Compound  Functional  Remark  Bond dissociation energy at 0 K [eV]
reaction TaCl5(NH3)(g) → TaCl4(NH3)(g) + Cl(g)  ωB97M-V//ωB97X-D3(BJ)  not checked against measurements  3.64